DFT results

[r2SCAN+rVV10] Na-B codoped zincblende ZnO with 16.7% and 16.7% of the cations replaced, respectively, fully relaxed, single Zn32Na8B8O48 SQS: cell volume normalised by the number of cation sites = 22.38 Å^3
[RPBE//rev-vdW-DF2] surface reaction SiH3CH3* → CH3* + SiH3* on NiSi(111) (Ni/Si termination) precovered with 0.6 iPr-dad/nm², 1.54 nm² cell, iPr-dad: 1,4-diisopropyl-1,4-diazabutadiene (remark: a lower path, on which other bonds change too, may exist; the clean surface was searched harder than the layer; the clean surface's cell may differ in width; it binds differently on the clean surface): transition-state energy relative to that on the clean surface, both referenced to the gas phase = 0.44 eV
[r2SCAN meta-GGA] InAs:Sb (F-43m, N_Sb = 5.6×10²⁰ cm⁻³, 3.12% of As sites), periodic impurities in the neutral charge state, lattice vectors from r2SCAN+rVV10 before doping (remark: not checked against measurements): direction-averaged linear strain of the lattice at zero stress = 0.223 %, doping-induced linear strain coefficient β (ε = βN) = 4.01 Å^3, computed lattice-strain component of ΔE_g upon doping = -0.037 eV
[r2SCAN+rVV10 with HSE06 band edges] antimonselite (Sb2Se3), interstitial N atom (N_i), using elemental reference phases for the atomic chemical potentials (remark: a lower state may be missing; not checked against measurements): formation energy (E_F = E_g/2) = 1.93 eV, defect charge state q (E_F at midgap) = -1 e